DFT results

When In adatom on freestanding monolayer 1T-PtS₂ is calculated with rev-vdW-DF2 (remark: such values missed their lab check), the transition level above valence band (+1/0) is 1.24 eV, the transition level below conduction band (+1/0) is 0.52 eV and the transition level relative to the vacuum level (+1/0) is -5.32 eV.
We ran r2SCAN meta-GGA on N on O's site in amorphous In-Ga-Zn oxide (In:Ga:Zn = 2:1:3) (at an O site originally bonded to Ga at 1.86 Å, Zn at 1.95 Å, Ga at 1.95 Å) (remark: a learned potential made the glass; not checked against measurements, and a related check on crystals missed; one site in one model) and found that its transition level above valence band (+1/-1) is 0.73 eV.
We ran DD-RSH-CAM on substitutional Si on the N site (Si_N) in Al₇BN₈ (space group Cm, No. 8) (an ordered alloy, on the 2a site with 1 B + 3 Al neighbours at a mean 1.83 Å) (remark: this method missed its lab check) and found that its transition level above valence band (+3/0) is 3.16 eV, its transition level below conduction band (+3/0) is 2.73 eV, its transition level above valence band (0/-1) is 3.63 eV and its transition level below conduction band (0/-1) is 2.26 eV.
We ran HSE06 hybrid DFT on substitutional In on the Nb site (In_Nb) in B-niobium pentoxide (remark: the host's gap is unsure) and found that its transition level above valence band (0/-2) is 1.30 eV and its transition level below conduction band (0/-2) is 2.78 eV.
When a Pt–Al defect pair (Pt_Si–Al_Si) in silicon (Si) (net spin 1 μB at charge 0 and 0 μB at charge -1) is calculated with HISS (remark: the spin is unsure; this method missed its lab check), the transition level above valence band (0/-1) is 0.77 eV and the transition level below conduction band (0/-1) is 0.65 eV.
When substitutional N on the Se site (N_Se) in MgZn₃Se₄ (space group P-43m, No. 215) (an ordered alloy) is calculated with r2SCAN with HSE06 band edges + a polaron self-interaction correction (remark: the host's gap may be too narrow; this method missed its lab check), the transition level above valence band (0/-1) is 0.26 eV and the transition level below conduction band (0/-1) is 2.38 eV.
When an Y–Y defect pair (Y_Zr–Y_Hf) in HZO (HfZrO₄) (space group Pc, No. 7) (an ordered alloy, in its lowest form at each charge) is calculated with HSE06 hybrid DFT (remark: the pair may not be bound; its two charges lie on unlike sites or axes; not checked against measurements), the transition level above valence band (0/-2) is 0.92 eV, the pressure coefficient of the transition level's height above the valence band (0/-2) is -10 meV/GPa and the pressure coefficient of the transition level's depth below the conduction band (0/-2) is 21 meV/GPa.
When substitutional vanadium on the Mg site in magnesium aluminate spinel (space group Fd-3m, No. 227) is calculated with r2SCAN with HSE06 band edges (remark: less sure for a partly filled d or f shell; an unsure finite-size correction; the host's gap may be too narrow; this method missed its lab check), the transition level above valence band (+3/+2) is 1.75 eV and the transition level below conduction band (+3/+2) is 5.43 eV.